Relaxed structures from a DFT study of Hf on Si's site near the interface of HfO2 on Si(001)

They can include metastable forms and reference structures, such as a clean host or a free molecule. Learned potentials proposed many of the starting structures, and made any amorphous part.

A periodic cell (H4Hf40O90Si103, charge +1, net moment 1 μB), relaxed in r2SCAN:
237
Lattice="10.8885 0 0 0 10.8885 0 -0.3885 -0.5417 31.6355" pbc="T T T"
O 1.305 9.403 0.158
O 1.144 4.18 0.28
Si 7.62 8.437 0.393
Si 0.129 10.527 0.392
Si 5.33 10.749 0.415
Si 2.365 3.115 0.546
Si 10.815 5.222 0.631
Si 7.401 3.24 0.717
Si 5.783 5.029 0.715
Si 2.361 8.26 0.668
Si 1.192 1.361 1.687
Si 9.295 9.553 1.706
Si 6.492 1.398 1.812
Si 9.258 4.066 1.921
Si 3.922 4.16 1.933
Si 1.079 6.796 1.928
Si 6.67 6.838 1.887
Si 3.893 9.542 1.862
Si 7.985 0.094 3.093
Si 2.516 0.054 3.165
Si 10.677 2.651 3.159
Si 5.251 8.168 3.203
Si 10.598 8.204 3.186
Si 5.176 2.699 3.265
Si 2.483 5.484 3.254
Si 8.014 5.512 3.293
Si 1.121 9.572 4.514
Si 6.635 9.608 4.453
Si 3.83 1.361 4.615
Si 9.301 1.401 4.59
Si 1.095 4.076 4.57
Si 6.599 4.082 4.558
Si 3.833 6.846 4.554
Si 9.368 6.842 4.636
Si 5.155 5.414 5.85
Si 7.992 8.292 5.837
Si 5.271 0.003 5.887
Si 10.663 0.021 5.919
Si 2.468 2.736 5.941
Si 2.484 8.198 5.899
Si 7.981 2.824 6.008
Si 10.629 5.429 6.025
Si 6.552 6.886 6.965
Si 3.875 9.55 7.229
Si 6.634 1.338 7.27
Si 1.092 1.408 7.296
Si 3.875 4.057 7.298
Si 1.201 6.783 7.289
Si 9.349 9.527 7.305
Si 9.113 4.319 7.522
Si 2.513 0.016 8.603
Si 5.202 2.612 8.624
Si 5.245 8.15 8.573
Si 10.776 8.19 8.636
Si 7.996 -0.014 8.666
Si 10.607 2.815 8.654
Si 2.55 5.416 8.677
Hf 7.331 6.136 9.258
Si 3.885 1.263 10.005
Si 9.395 1.334 10.013
Si 6.639 3.82 9.983
Si 1.207 4.016 10.038
Si 3.988 6.734 10.003
Si 6.647 9.439 9.986
Si 1.27 9.502 9.979
Si 9.647 6.751 10.066
Si -0.086 -0.026 11.327
Si 5.255 -0.09 11.37
Si 2.569 2.637 11.392
Si 8.062 2.667 11.406
Si 5.342 5.32 11.374
Si 8.015 8.047 11.369
Si 2.621 8.126 11.353
Si -0.048 5.367 11.495
Si 6.614 1.347 12.649
Si 9.422 9.462 12.584
Si 3.963 3.979 12.736
Si 1.224 1.295 12.802
Si 9.4 4.03 12.809
Si 1.344 6.747 12.766
Si 6.673 6.674 12.797
Si 3.919 9.45 12.791
Si 8.025 -0.022 13.827
Si -0.144 8.11 13.966
Si 5.313 2.647 14.14
Si 2.715 5.38 14.13
Si 5.256 8.044 14.137
Si 2.576 -0.063 14.197
Si -0.095 2.691 14.18
Si 8.036 5.331 14.225
Si 6.716 9.536 15.164
Si 9.273 1.278 15.304
Si 9.509 6.737 15.417
Si 1.157 9.392 15.443
Si 1.345 4.058 15.519
Si 3.993 1.271 15.567
Si 6.627 3.983 15.617
Si 3.979 6.692 15.658
Si 8.145 8.299 16.46
Si 10.357 10.568 16.573
Si 0.377 5.835 16.725
Si 2.027 7.588 16.663
Si 5.578 -0.056 16.753
Si 7.717 2.25 16.794
Si 2.936 2.927 16.897
Si 5.177 5.169 17.122
O 9.211 9.45 17.202
O 6.67 1.062 17.316
O 7.008 7.602 17.341
O 4.052 3.99 17.555
O 10.602 0.408 18.024
H 8.419 2.792 17.981
O 5.017 9.857 17.955
H 2.208 8.019 18.066
O 0.011 5.393 18.229
O 2.359 2.285 18.275
O 5.753 5.723 18.545
Hf 5.987 7.978 19.049
Hf 9.24 10.22 19.317
O 7.726 8.973 19.399
Hf 1.008 1.384 19.476
O 1.681 10.276 19.54
O 3.92 7.867 19.575
Hf 3.684 9.982 19.713
O 10.586 2.826 19.781
O 8.592 6.137 19.843
O 8.097 0.891 19.877
O 4.352 1.04 19.923
O 5.992 3 20.028
Hf 10.125 4.846 19.978
Hf 3.965 3.149 20.238
O 10.124 8.73 20.303
O 2.496 4.536 20.488
Hf 6.844 4.936 20.457
O 5.499 9.698 20.617
O 8.521 3.765 20.669
O 10.496 0.365 20.785
Hf 6.264 0.862 20.778
O 6.531 7.11 20.75
O 2.106 1.953 21.075
O 4.828 5.042 21.065
Hf 3.345 6.599 21.143
Hf 8.397 7.84 21.174
Hf 9.217 1.995 21.391
O 0.36 5.273 21.544
Hf 0.868 9.567 21.482
O 1.532 7.635 21.581
O 2.962 10.056 21.636
O 7.631 9.904 21.878
O 7.312 1.927 22.182
O 4.075 2.857 22.259
Hf 1.668 3.804 22.291
O 4.429 7.656 22.329
O 9.147 6.343 22.413
O 6.913 4.936 22.503
O 5.249 0.445 22.643
O -0.212 2.82 22.556
Hf 3.204 0.852 22.757
O 10.191 8.734 22.847
Hf 5.704 9.102 22.759
O 3.044 5.422 22.937
Hf 0.168 6.763 23.004
Hf 5.032 4.521 23.238
O 7.428 7.967 23.239
O 1.084 -0.249 23.261
O 9.237 0.769 23.389
O 2.049 2.255 23.686
Hf 8.629 9.76 23.715
Hf 7.844 6.014 24.019
Hf 0.218 1.476 24.094
Hf 6.783 1.488 24.093
O 0.868 5.038 24.059
O 1.642 7.725 24.348
O 6.028 3.261 24.422
O 6.686 10.353 24.438
O 3.303 -0.265 24.496
O 5.731 5.999 24.514
O 9.938 6.66 24.837
O 4.975 8.592 24.754
Hf 2.624 5.987 24.952
O 3.673 4.232 25.095
O 8.55 4.427 25.207
Hf 1.66 9.571 25.275
O 0.254 2.861 25.543
O 5.114 1.342 25.566
O 8.882 9.622 25.703
O 0.73 0.397 25.799
O 8.002 1.515 25.755
Hf 10.517 4.803 25.766
O 7.653 7.051 25.842
Hf 4.79 10.278 25.893
Hf 5.676 7.257 26.1
Hf 4.371 2.986 26.42
O 1.411 5.656 26.545
O 3.659 6.836 26.489
Hf 9.413 7.776 26.572
O 0.36 8.701 26.746
Hf 7.782 3.299 26.827
O 3.062 9.486 26.79
O 5.918 4.197 26.9
O 6.238 9.209 27.049
Hf 8.012 -0.126 27.299
Hf 0.474 1.83 27.364
O 2.503 2.699 27.351
O 9.759 3.381 27.351
O 9.891 5.992 27.504
O 4.491 0.345 27.925
O 9.819 0.498 27.863
O 7.081 1.709 27.993
Hf 2.316 6.677 28.113
O 6.121 6.743 28.117
O 8.896 8.902 28.216
O 1.431 0.228 28.556
O 7.812 4.331 28.732
O 3.66 5.303 28.675
Hf -0.072 9.729 28.698
O 4.724 2.965 28.786
Hf 3.125 9.942 28.805
Hf 5.846 4.901 28.878
Hf 10.071 4.627 29.01
O 1.646 8.475 29.014
O 0.519 2.986 29.091
O 6.94 -0.425 29.19
Hf 2.493 3.639 29.158
O 1.185 5.38 29.186
Hf 6.378 8.497 29.169
Hf 5.634 1.178 29.266
O 4.4 8.476 29.257
O 7.497 7.408 30.513
O 10.18 10.281 30.513
O 4.404 0.001 30.637
O 2.749 2.464 30.76
O 5.327 4.92 30.797
H 7.237 2.368 30.876
O 9.717 5.132 30.896
H 2.631 7.041 31.153
O 6.066 9.061 31.599

A periodic cell (H4Hf40O90Si103, charge +2), relaxed in r2SCAN:
237
Lattice="10.8885 0 0 0 10.8885 0 -0.3885 -0.5417 31.6355" pbc="T T T"
O 1.402 9.323 0.166
O 1.231 4.108 0.292
Si 7.688 8.35 0.361
Si 0.214 10.434 0.384
Si 5.444 10.71 0.444
Si 2.45 3.034 0.515
Si 0.031 5.163 0.646
Si 7.522 3.13 0.737
Si 5.894 4.918 0.705
Si 2.467 8.19 0.672
Si 1.287 1.273 1.654
Si 9.39 9.414 1.673
Si 6.619 1.296 1.876
Si 4.043 4.049 1.897
Si 9.356 4.001 1.926
Si 6.745 6.755 1.875
Si 4.001 9.472 1.874
Si 1.223 6.712 1.962
Si 10.783 2.566 3.114
Si 8.081 10.779 3.108
Si 2.603 -0.021 3.157
Si 2.689 5.4 3.247
Si 5.342 8.077 3.227
Si 10.694 8.111 3.184
Si 5.271 2.615 3.274
Si 8.095 5.443 3.286
Si 9.413 1.241 4.487
Si 1.274 3.98 4.465
Si 1.218 9.484 4.504
Si 3.929 1.268 4.612
Si 6.667 4.032 4.554
Si 3.995 6.766 4.643
Si 9.435 6.775 4.634
Si 6.724 9.434 4.558
Si 8.03 2.599 5.83
Si -0.022 5.382 5.849
Si 5.342 -0.089 5.913
Si 10.732 -0.082 5.893
Si 2.58 2.675 5.914
Si 2.576 8.132 5.915
Si 5.355 5.356 6.005
Si 8.054 8.069 6.016
Si 9.4 4.032 7.04
Si 1.239 1.269 7.214
Si 6.654 1.321 7.274
Si 3.902 4.038 7.309
Si 1.223 6.771 7.293
Si 3.972 9.454 7.268
Si 9.376 9.508 7.315
Si 6.724 6.68 7.402
Si 2.598 -0.05 8.623
Si -0.106 2.644 8.581
Si 5.244 2.647 8.642
Si 10.767 8.174 8.65
Si 7.987 -0.025 8.663
Si 2.569 5.433 8.673
Si 5.32 8.08 8.691
Hf 9.003 4.453 9.541
Si 6.475 4.173 9.908
Si 3.85 1.342 10.01
Si 9.341 1.379 9.996
Si 1.164 4.082 10.019
Si 9.3 6.96 9.989
Si 6.59 9.528 10.039
Si 1.212 9.552 9.988
Si 3.907 6.798 10.058
Si -0.14 0.04 11.343
Si 5.183 -0.014 11.379
Si 2.504 2.699 11.405
Si 7.949 2.758 11.382
Si 5.239 5.432 11.43
Si 10.716 5.501 11.439
Si 2.545 8.201 11.366
Si 7.916 8.171 11.422
Si 9.332 9.574 12.615
Si 6.504 1.444 12.655
Si 3.874 4.068 12.75
Si 1.166 1.357 12.81
Si 9.326 4.109 12.801
Si 6.595 6.765 12.821
Si 1.237 6.852 12.758
Si 3.855 9.517 12.807
Si 7.968 0.113 13.839
Si 10.65 8.201 13.979
Si 2.607 5.453 14.123
Si 2.515 0.001 14.207
Si 5.225 2.747 14.152
Si -0.154 2.765 14.175
Si 7.959 5.415 14.224
Si 5.191 8.123 14.157
Si 6.65 9.64 15.154
Si 9.209 1.385 15.333
Si 9.437 6.806 15.426
Si 1.093 9.455 15.448
Si 1.267 4.135 15.525
Si 3.932 1.337 15.568
Si 6.562 4.061 15.62
Si 3.891 6.769 15.655
Si 8.07 8.381 16.444
Si 10.294 -0.251 16.57
Si 0.303 5.903 16.741
Si 1.952 7.657 16.683
Si 5.517 0.02 16.761
Si 7.645 2.34 16.825
Si 2.87 2.989 16.891
Si 5.105 5.24 17.113
O 9.145 9.519 17.182
O 6.601 1.145 17.324
O 6.914 7.686 17.301
O 3.987 4.054 17.532
O 4.957 9.919 17.943
O 10.558 0.45 18.023
H 8.332 2.892 18.015
H 2.143 8.088 18.084
O -0.044 5.432 18.235
O 2.306 2.325 18.259
O 5.699 5.781 18.531
Hf 5.951 8.011 19.061
Hf 9.209 10.242 19.321
O 7.709 8.978 19.386
Hf 0.977 1.411 19.48
O 1.645 10.302 19.527
O 3.884 7.896 19.567
Hf 3.647 10.009 19.707
O 10.551 2.849 19.781
O 8.547 6.148 19.829
O 8.063 0.91 19.873
O 4.315 1.067 19.924
O 5.965 3.023 20.012
Hf 10.087 4.864 19.989
Hf 3.939 3.173 20.242
O 10.104 8.744 20.291
O 2.471 4.557 20.484
Hf 6.816 4.956 20.459
O 5.479 9.72 20.594
O 8.489 3.781 20.678
O 10.466 0.383 20.786
Hf 6.229 0.89 20.771
O 6.502 7.135 20.757
O 2.078 1.976 21.07
O 4.804 5.059 21.061
Hf 3.315 6.616 21.137
Hf 8.379 7.854 21.172
Hf 9.188 2.01 21.395
O 0.34 5.282 21.544
Hf 0.839 9.577 21.475
O 1.506 7.648 21.573
O 2.929 10.074 21.627
O 7.622 9.893 21.866
O 7.282 1.941 22.179
O 4.054 2.867 22.254
Hf 1.644 3.814 22.292
O 4.398 7.677 22.32
O 9.127 6.344 22.399
O 6.891 4.937 22.5
O 5.23 0.447 22.635
O -0.238 2.828 22.559
Hf 5.693 9.103 22.745
Hf 3.187 0.86 22.754
O 10.167 8.735 22.834
O 3.025 5.436 22.929
Hf 0.149 6.768 22.999
Hf 5.008 4.53 23.235
O 7.415 7.968 23.244
O 1.058 -0.253 23.265
O 9.205 0.778 23.389
O 2.026 2.257 23.679
Hf 8.612 9.761 23.714
Hf 7.831 6.011 24.015
Hf 0.196 1.478 24.09
Hf 6.779 1.492 24.097
O 0.855 5.04 24.055
O 1.623 7.73 24.34
O 5.982 3.252 24.422
O 6.673 10.357 24.426
O 3.292 -0.255 24.494
O 5.721 6 24.506
O 4.966 8.589 24.742
O 9.923 6.657 24.83
Hf 2.61 5.994 24.944
O 3.66 4.244 25.082
O 8.543 4.418 25.203
Hf 1.65 9.577 25.257
O 0.245 2.858 25.54
O 5.126 1.332 25.58
O 8.872 9.616 25.699
O 0.719 0.396 25.796
O 7.999 1.517 25.758
Hf 10.509 4.799 25.761
O 7.644 7.037 25.844
Hf 4.792 10.272 25.883
Hf 5.666 7.255 26.094
Hf 4.389 2.997 26.394
O 1.403 5.646 26.538
O 3.653 6.825 26.489
Hf 9.4 7.766 26.566
O 0.349 8.7 26.737
Hf 7.797 3.295 26.84
O 3.062 9.469 26.776
O 5.939 4.203 26.889
O 6.233 9.201 27.04
Hf 8.015 -0.122 27.3
O 2.508 2.696 27.33
Hf 0.482 1.825 27.359
O 9.774 3.38 27.357
O 9.894 5.988 27.507
O 4.494 0.325 27.933
O 9.825 0.491 27.87
O 7.101 1.712 28.009
Hf 2.308 6.648 28.105
O 6.102 6.742 28.111
O 8.888 8.892 28.212
O 1.439 0.211 28.548
O 4.731 2.958 28.745
O 7.828 4.334 28.741
O 3.67 5.298 28.697
Hf -0.064 9.71 28.666
Hf 3.125 9.911 28.768
Hf 5.856 4.895 28.866
Hf 10.082 4.619 29.015
O 1.659 8.444 28.993
O 0.533 2.968 29.095
Hf 2.512 3.614 29.14
O 6.953 -0.429 29.177
O 1.192 5.355 29.183
Hf 6.41 8.489 29.157
Hf 5.633 1.168 29.262
O 4.44 8.515 29.306
O 7.516 7.331 30.473
O 10.238 10.19 30.519
O 4.523 0.032 30.716
O 2.805 2.405 30.718
O 5.397 4.819 30.799
H 7.368 2.231 30.91
O 9.801 5.098 30.934
H 2.728 6.964 31.158
O 6.171 9.02 31.615

A periodic cell (H4Hf40O90Si103, charge +2), relaxed in r2SCAN:
237
Lattice="10.8885 0 0 0 10.8885 0 -0.3885 -0.5417 31.6355" pbc="T T T"
O 6.512 9.574 0.01
O 1.327 9.312 0.175
O 1.158 4.109 0.311
Si 7.63 8.36 0.379
Si 0.152 10.436 0.388
Si 5.386 10.718 0.44
Si 2.385 3.045 0.531
Si 10.835 5.157 0.64
Si 5.822 4.938 0.717
Si 2.389 8.182 0.69
Si 7.444 3.14 0.753
Si 1.224 1.276 1.665
Si 9.323 9.421 1.698
Si 6.54 1.31 1.883
Si 9.285 3.998 1.94
Si 3.958 4.07 1.922
Si 6.683 6.764 1.893
Si 3.927 9.485 1.861
Si 1.108 6.712 1.962
Si 10.698 2.545 3.132
Si 8.018 10.808 3.107
Si 2.543 -0.014 3.164
Si 5.245 8.078 3.214
Si 10.624 8.123 3.221
Si 5.206 2.637 3.287
Si 2.553 5.411 3.252
Si 8.021 5.434 3.304
Si 9.347 1.229 4.532
Si 1.195 3.931 4.504
Si 1.152 9.498 4.52
Si 6.6 9.493 4.511
Si 3.861 1.29 4.617
Si 6.607 4.035 4.581
Si 3.86 6.777 4.609
Si 9.355 6.76 4.673
Si 5.264 -0.06 5.93
Si 10.7 -0.08 5.934
Si 7.977 2.601 5.854
Si 10.779 5.314 5.927
Si 5.203 5.377 5.917
Si 2.492 8.151 5.927
Si 2.519 2.652 5.965
Si 7.912 8.159 5.963
Si 1.174 1.283 7.3
Si 6.631 1.303 7.292
Si 9.318 3.828 7.305
Si 3.876 4.036 7.316
Si 1.19 6.75 7.337
Si 3.876 9.501 7.28
Si 9.338 9.48 7.349
Si 6.43 6.71 7.38
Hf 8.96 6.334 7.691
Si 2.587 0.002 8.64
Si 5.343 2.75 8.64
Si 7.986 -0.027 8.697
Si 10.771 2.651 8.676
Si 2.563 5.411 8.713
Si 5.205 8.187 8.68
Si 10.74 8.155 8.763
Si 6.789 4.218 9.863
Si 9.382 1.343 10.026
Si 3.939 1.377 10.01
Si 1.264 9.548 10.046
Si 6.608 9.5 10.045
Si 1.189 4.052 10.061
Si 3.924 6.796 10.06
Si 9.326 6.715 10.21
Si 8.089 2.844 11.287
Si 5.39 5.457 11.328
Si -0.111 0.02 11.374
Si 5.259 0.01 11.385
Si 2.585 2.708 11.405
Si 2.585 8.172 11.408
Si 7.953 8.15 11.433
Si -0.093 5.43 11.481
Si 6.611 1.515 12.585
Si 9.379 9.544 12.632
Si 3.995 4.083 12.7
Si 1.228 1.359 12.808
Si 9.394 4.092 12.822
Si 1.282 6.811 12.786
Si 6.639 6.764 12.839
Si 3.908 9.537 12.8
Si 8.022 0.137 13.805
Si 10.705 8.181 13.994
Si 5.309 2.747 14.122
Si 2.716 5.46 14.105
Si 2.567 0.006 14.209
Si -0.091 2.762 14.186
Si 8.015 5.4 14.225
Si 5.239 8.133 14.157
Si 6.701 9.665 15.13
Si 9.264 1.378 15.325
Si 9.478 6.798 15.434
Si 1.143 9.457 15.45
Si 1.354 4.136 15.506
Si 3.992 1.355 15.552
Si 6.615 4.058 15.62
Si 3.953 6.775 15.664
Si 8.113 8.388 16.429
Si 10.338 -0.254 16.564
Si 0.361 5.896 16.724
Si 2.002 7.654 16.677
Si 5.565 0.026 16.75
Si 7.699 2.335 16.816
Si 2.928 2.996 16.893
Si 5.162 5.24 17.113
O 9.187 9.517 17.181
O 6.654 1.141 17.325
O 6.939 7.72 17.282
O 4.041 4.06 17.555
O 4.991 9.93 17.936
O 10.589 0.455 18.019
H 8.391 2.882 18.007
H 2.181 8.081 18.08
O 0.008 5.412 18.216
O 2.358 2.333 18.265
O 5.763 5.787 18.528
Hf 5.981 8.018 19.049
Hf 9.239 10.245 19.31
O 7.736 8.985 19.386
Hf 1.007 1.413 19.465
O 1.671 10.304 19.521
O 3.914 7.896 19.562
Hf 3.673 10.009 19.694
O 10.579 2.848 19.777
O 8.582 6.158 19.823
O 8.088 0.908 19.869
O 4.335 1.068 19.923
O 5.986 3.025 20.007
Hf 10.116 4.866 19.966
Hf 3.957 3.175 20.22
O 10.129 8.748 20.285
Hf 6.839 4.963 20.445
O 2.486 4.556 20.479
O 5.499 9.724 20.591
O 8.512 3.786 20.658
O 10.493 0.387 20.778
Hf 6.251 0.895 20.76
O 6.529 7.141 20.751
O 4.821 5.062 21.045
O 2.097 1.974 21.067
Hf 3.335 6.615 21.127
Hf 8.403 7.858 21.166
Hf 9.21 2.016 21.38
O 0.352 5.282 21.535
Hf 0.86 9.578 21.466
O 1.523 7.647 21.571
O 2.95 10.076 21.62
O 7.632 9.899 21.87
O 7.304 1.947 22.168
O 4.073 2.868 22.242
Hf 1.659 3.812 22.28
O 4.417 7.673 22.312
O 9.138 6.345 22.398
O 6.904 4.943 22.489
O 5.251 0.455 22.63
O -0.221 2.828 22.555
Hf 3.208 0.866 22.739
Hf 5.707 9.103 22.735
O 10.175 8.733 22.828
O 3.041 5.432 22.925
Hf 0.159 6.766 22.991
Hf 5.026 4.523 23.222
O 7.425 7.97 23.244
O 1.066 -0.261 23.263
O 9.218 0.778 23.388
O 2.042 2.254 23.673
Hf 8.623 9.762 23.71
O 0.861 5.037 24.048
Hf 7.836 6.014 24.006
Hf 0.211 1.475 24.08
Hf 6.785 1.492 24.077
O 1.63 7.722 24.341
O 6.023 3.261 24.411
O 6.673 10.356 24.432
O 3.297 -0.262 24.481
O 5.72 5.996 24.501
O 4.969 8.584 24.735
O 9.928 6.655 24.826
Hf 2.616 5.981 24.937
O 3.665 4.226 25.078
O 8.542 4.419 25.197
Hf 1.654 9.573 25.245
O 0.246 2.852 25.536
O 5.113 1.342 25.555
O 8.871 9.611 25.698
O 0.722 0.392 25.793
O 7.994 1.508 25.754
Hf 10.507 4.792 25.751
O 7.641 7.032 25.844
Hf 4.8 10.274 25.862
Hf 5.662 7.249 26.085
Hf 4.363 2.981 26.401
O 1.402 5.631 26.532
O 3.649 6.816 26.488
Hf 9.4 7.761 26.559
O 0.348 8.697 26.74
Hf 7.775 3.291 26.815
O 3.065 9.463 26.763
O 5.911 4.188 26.896
O 6.231 9.197 27.037
Hf 8.008 -0.128 27.291
O 2.492 2.687 27.339
O 9.753 3.366 27.346
Hf 0.466 1.817 27.353
O 9.89 5.979 27.499
O 4.486 0.33 27.913
O 9.817 0.478 27.867
O 7.087 1.707 27.998
Hf 2.291 6.639 28.096
O 6.091 6.732 28.108
O 8.882 8.879 28.211
O 1.428 0.203 28.552
O 7.808 4.328 28.728
O 3.65 5.292 28.698
Hf -0.075 9.701 28.67
Hf 3.117 9.908 28.746
O 4.713 2.952 28.772
Hf 5.839 4.886 28.868
Hf 10.057 4.606 29.001
O 1.654 8.439 28.995
O 0.511 2.961 29.091
Hf 2.488 3.612 29.147
Hf 6.4 8.484 29.142
O 6.946 -0.436 29.178
O 1.171 5.35 29.185
Hf 5.626 1.161 29.251
O 4.437 8.523 29.307
O 7.478 7.341 30.497
O 10.192 10.192 30.52
O 4.491 0.041 30.704
O 2.755 2.422 30.744
O 5.363 4.835 30.808
H 7.308 2.254 30.926
O 9.732 5.076 30.917
H 2.646 6.936 31.186

A periodic cell (H4Hf40O90Si103, charge +2), relaxed in r2SCAN:
237
Lattice="10.8885 0 0 0 10.8885 0 -0.3885 -0.5417 31.6355" pbc="T T T"
O 1.452 9.433 0.148
O 6.631 9.701 0.109
O 1.268 4.197 0.323
Si 7.727 8.469 0.408
Si 0.239 10.513 0.381
Si 2.471 3.103 0.553
Si 0.049 5.242 0.647
Si 5.546 10.868 0.555
Si 5.938 5.007 0.712
Si 2.518 8.303 0.666
Si 7.582 3.242 0.759
Si 1.3 1.353 1.68
Si 9.438 9.525 1.724
Si 4.092 4.136 1.918
Si 1.249 6.817 1.935
Si 6.78 6.846 1.89
Si 4.035 9.595 1.877
Si 6.704 1.457 1.968
Si 9.396 4.097 1.972
Si 2.624 0.064 3.178
Si 8.148 0.051 3.152
Si 10.834 2.67 3.156
Si 2.699 5.491 3.228
Si 5.385 8.205 3.213
Si 10.734 8.191 3.205
Si 5.306 2.728 3.347
Si 8.135 5.547 3.316
Si 1.326 4.071 4.513
Si 1.241 9.569 4.526
Si 6.757 9.602 4.523
Si 9.519 1.339 4.567
Si 3.946 1.361 4.638
Si 6.721 4.15 4.625
Si 3.974 6.913 4.586
Si 9.474 6.863 4.664
Si 5.358 0.013 5.927
Si 8.136 2.705 5.923
Si 0.004 5.456 5.882
Si 2.587 8.225 5.936
Si 8.079 8.264 5.913
Si 10.805 -0.008 5.968
Si 2.616 2.735 5.968
Si 5.293 5.534 5.963
Si 1.267 1.353 7.312
Si 6.706 1.371 7.329
Si 9.643 4.137 7.335
Si 1.281 6.811 7.313
Si 3.962 9.563 7.285
Si 9.417 9.551 7.335
Si 3.969 4.099 7.356
Si 6.734 7.029 7.353
Hf 7.126 4.519 7.683
Si 2.578 -0.032 8.646
Si 8.036 -0.01 8.706
Si -0.079 2.663 8.69
Si 2.594 5.444 8.718
Si 10.694 8.082 8.653
Si 5.244 8.203 8.682
Si 5.304 2.69 8.762
Si 9.265 6.645 9.908
Si 9.394 1.36 10.041
Si 1.206 9.47 9.992
Si 6.62 9.518 10.046
Si 3.887 1.298 10.066
Si 1.23 4.043 10.063
Si 3.962 6.788 10.067
Si 6.731 4.152 10.179
Si -0.129 -0.039 11.345
Si 7.907 8.002 11.305
Si 5.236 -0.048 11.422
Si 2.552 2.665 11.438
Si 8.038 2.697 11.422
Si 10.658 5.364 11.352
Si 2.551 8.135 11.376
Si 5.255 5.393 11.461
Si 9.351 9.418 12.541
Si 6.579 1.395 12.675
Si 1.201 6.743 12.695
Si 1.191 1.29 12.807
Si 3.919 4.004 12.788
Si 9.369 4.037 12.827
Si 6.618 6.71 12.841
Si 3.87 9.465 12.804
Si 7.974 -0.039 13.794
Si 10.667 8.107 13.951
Si 2.587 5.383 14.101
Si 2.533 -0.058 14.208
Si -0.134 2.689 14.183
Si 5.272 2.671 14.173
Si 7.987 5.343 14.228
Si 5.197 8.06 14.158
Si 6.661 9.558 15.164
Si 9.222 1.261 15.274
Si 9.452 6.742 15.421
Si 1.1 9.383 15.422
Si 1.279 4.06 15.534
Si 3.946 1.278 15.577
Si 6.593 4 15.636
Si 3.887 6.694 15.633
Si 8.086 8.306 16.449
Si 10.305 10.563 16.554
Si 0.316 5.841 16.729
Si 1.961 7.593 16.663
Si 5.531 -0.041 16.757
Si 7.681 2.247 16.784
Si 2.884 2.933 16.895
Si 5.114 5.178 17.108
O 9.157 9.451 17.187
O 6.624 1.076 17.319
O 6.942 7.61 17.322
O 4.002 3.993 17.551
O 4.968 9.861 17.947
O 10.555 0.405 18.002
H 8.428 2.762 17.955
H 2.142 8.043 18.06
O -0.047 5.396 18.23
O 2.318 2.288 18.277
O 5.685 5.742 18.529
Hf 5.932 7.977 19.04
Hf 9.192 10.21 19.297
O 7.679 8.964 19.385
Hf 0.955 1.375 19.46
O 1.625 10.265 19.52
O 3.862 7.86 19.557
Hf 3.627 9.971 19.695
O 10.534 2.817 19.769
O 8.529 6.129 19.823
O 8.048 0.876 19.862
O 4.296 1.029 19.917
O 5.939 2.994 19.998
Hf 10.064 4.836 19.968
Hf 3.912 3.139 20.206
O 10.077 8.715 20.277
Hf 6.788 4.929 20.436
O 2.443 4.523 20.468
O 8.461 3.753 20.647
O 5.445 9.686 20.598
O 6.478 7.112 20.747
O 10.446 0.352 20.771
Hf 6.211 0.852 20.758
O 4.775 5.031 21.042
O 2.053 1.94 21.059
Hf 3.286 6.581 21.115
Hf 8.353 7.826 21.155
Hf 9.164 1.985 21.369
O 0.309 5.255 21.527
Hf 0.813 9.547 21.458
O 1.475 7.619 21.559
O 2.903 10.048 21.62
O 7.573 9.885 21.867
O 7.259 1.923 22.156
O 4.029 2.841 22.233
Hf 1.615 3.783 22.268
O 4.365 7.641 22.305
O 9.092 6.32 22.392
O -0.266 2.801 22.542
O 6.861 4.922 22.48
O 5.209 0.43 22.626
Hf 3.169 0.847 22.726
Hf 5.654 9.071 22.726
O 10.125 8.709 22.817
O 2.995 5.402 22.913
Hf 0.113 6.74 22.981
Hf 4.983 4.501 23.213
O 7.38 7.951 23.238
O 1.016 -0.296 23.264
O 9.173 0.755 23.374
O 1.996 2.227 23.662
Hf 8.577 9.739 23.694
O 0.818 5.016 24.035
Hf 7.785 5.995 23.999
Hf 0.165 1.454 24.073
Hf 6.753 1.482 24.069
O 1.591 7.697 24.323
O 5.991 3.25 24.4
O 6.627 10.348 24.441
O 3.262 -0.273 24.471
O 5.673 5.983 24.491
O 4.932 8.561 24.724
O 9.884 6.642 24.817
Hf 2.579 5.957 24.917
O 3.626 4.203 25.067
O 8.506 4.406 25.176
Hf 1.609 9.558 25.207
O 0.2 2.836 25.522
O 5.087 1.337 25.554
O 7.973 1.512 25.735
Hf 10.464 4.776 25.738
O 8.832 9.598 25.681
O 0.696 0.381 25.784
Hf 4.787 10.265 25.833
O 7.597 7.005 25.852
Hf 5.619 7.234 26.086
Hf 4.336 2.975 26.403
O 1.361 5.595 26.507
O 3.608 6.781 26.482
Hf 9.364 7.75 26.546
O 0.312 8.688 26.712
O 3.047 9.41 26.714
Hf 7.739 3.301 26.808
O 5.879 4.212 26.872
O 6.189 9.19 27.026
Hf 7.979 -0.109 27.26
Hf 0.437 1.814 27.341
O 2.454 2.683 27.332
O 9.72 3.364 27.338
O 9.864 5.974 27.493
O 4.434 0.332 27.908
O 9.789 0.47 27.854
O 7.07 1.73 27.975
Hf 2.22 6.598 28.068
O 6.015 6.765 28.137
O 8.855 8.874 28.2
O 1.399 0.188 28.526
Hf 3.056 9.873 28.646
O 4.683 2.966 28.738
O 7.777 4.353 28.716
O 3.602 5.294 28.712
Hf -0.121 9.694 28.659
Hf 5.793 4.898 28.853
Hf 10.013 4.598 29.002
O 1.621 8.401 28.951
O 6.945 -0.408 29.128
O 0.471 2.942 29.093
Hf 2.448 3.6 29.146
Hf 6.402 8.523 29.146
Hf 5.595 1.17 29.231
O 1.125 5.325 29.172
O 4.465 8.697 29.427
O 7.522 7.451 30.517
O 10.222 10.217 30.518
O 2.778 2.433 30.738
O 5.405 4.873 30.799
O 4.716 0.278 30.871
O 9.782 5.101 30.929
H 7.453 2.307 30.954
H 2.778 7.068 31.157
